First-principles data

Formula, Symmetry, Method, G_Hill [GPa], VRH-averaged elastic modulus E [GPa], ν (Hill average), Longitudinal sound velocity vl (polycrystalline) [km s⁻¹], Polycrystalline transverse sound velocity [km s⁻¹], θD from the mean sound velocity [K]
HfTi6N7, C2/m, SevenNet-0 (machine-learned potential), 129.7, 337.5, 0.301, 8.236, 4.391, 679.2